At the HISS level, Co4RuSi5 (P4/m) shows a calculated E_gap of 0.00 eV.